Simulation summary

PrSi2P6 [Cmc21] / r²SCAN shifted to the HSE06 gap / n_a(589 nm) 3.86 / index of refraction for b-polarized light (589 nm) 4.09 / index of refraction for c-polarized light (589 nm) 3.80
Gd₂O₂(CO₃) [No. 40] / DFT-HSE06 / calculated E_g^dir 5.96 eV
Ta₂Ru₆C [No. 225] / DFT-r2SCAN / reflectivity (450 nm) 65 % / reflectivity (550 nm) 57 % / reflectivity (633 nm) 51 % / reflectivity (650 nm) 51 %
Cm2O2Se [P-3m1] / DFT-r2SCAN / largest local spin moment inside an integration sphere 6.37 μ_B
La₂Pt₃AlSn₄ [No. 115] / DFT-r2SCAN / mean atomic volume 22.8 A^3/atom
CsSrNbS₄ [No. 11] / r²SCAN+rVV10 / pressure derivative of the band gap -57.4 meV/GPa / calculated slope of E_g versus the natural logarithm of volume 1.08 eV / calculated derivative of the smallest direct gap with respect to ln V 0.47 eV / hydrostatic bulk modulus 18.8 GPa
Ir₅Zn₂GaB₂ [No. 127] / DFT-r2SCAN / modulus of rigidity 107 GPa / Young's modulus of elasticity 282 GPa / lateral contraction ratio ν 0.32 / ρ_calc 15.5 g/cm3 / hydrostatic bulk modulus 256 GPa / universal anisotropy 0.21
Cs7Au5H2 [Immm] / DFT-r2SCAN / reflectivity (450 nm) 12 % / reflectivity (550 nm) 8 % / reflectivity (633 nm) 7 % / reflectivity (650 nm) 7 %
ordered W₅Ge₀.₅Si₂.₅ [No. 97] / DFT-r2SCAN / principal EFG component V_zz at the Ge site 8.77 ×10²¹ V/m² / asymmetry parameter η of the Ge EFG tensor 0.00 / Ge quadrupolar coupling constant C_Q (absolute value) 41.6 MHz / max. NQR freq. (Ge) 6.93 MHz
CsKTi₂Br₈ [No. 2] / r²SCAN+U+rVV10 / valence band effective density of states N_v at 300 K 2.2e+20 per cm³ / energy separation to the next valence band of the same spin 0.01 eV / absolute energy difference between the majority- and minority-spin VBMs 1.83 eV
SrMgF₄ [No. 14] / r²SCAN shifted to the HSE06 gap / n (λ = 589 nm, E at 30° to a) 1.43 / refractive index at 589 nm at 35° to the c axis 1.44 / index of refraction for b-polarized light (589 nm) 1.45
Au₄Ga₃Sb₃ [No. 156] / DFT-r2SCAN / worst-axis ρ_0λ 18.4 ×10⁻¹⁶ Ω m²